compound	space group	theory	bulk modulus [GPa]
PbCaVO4	I4mm	PET-OMat-S (machine-learned potential)	116